Computed values

PBEsol gives nitrogen substituting for oxygen (N_O) in wurtzite ZnO in P6_3mc (neutral charge state with 1 unpaired electron) (remark: sensitive to a small gap between the defect's levels) a smallest eigenvalue of the on-site force-constant matrix of N of 12.9 eV/Å², an intermediate principal on-site spring constant k_mid of nitrogen of 14.5 eV/Å² and a N self-force constant along the stiffest principal axis of 14.6 eV/Å².
RPBE gives interstitial C at the Σ7 (321)[-111] symmetric tilt grain boundary in bcc W (one C atom per 0.38 nm² of GB area, tension normal to the GB at 0 K, lateral lattice parameters fixed, 60-site bicrystal, minimum width 5.5 Å, GB spacing 13 Å) (remark: not checked against measurements; a rearranged structure's, as it gave way in part first, so it may depend much on the loading steps; usually a few % past an instability) a maximum normal stress in a first-principles tensile test of 26.8 GPa.
r2SCAN+rVV10 gives the reaction Pb (adatom) + Si (top layer) → Pb (top layer) + Si (adatom) (incorporation of an adatom) on clean strained Si(001)-(2×1), ε∥ = −3.0% (2.22 nm² surface cell) (remark: not checked against measurements) an incorporation energy (negative if favourable) of 0.42 eV.
r2SCAN+rVV10 predicts that wurtzite Al0.75Sc0.25N with Si on 6.25% of the cation sites and compensating vacancies on 2.08% of the cation sites ((0001) film at +3% biaxial strain, one quasi-random Al32Sc12Si3N48 cell, uniform polarization reversal through the layered hexagonal structure) has a mean anion shift relative to the cation sublattice of 0.901 Å and an effective charge per anion over the polarization reversal path of -3.12 e.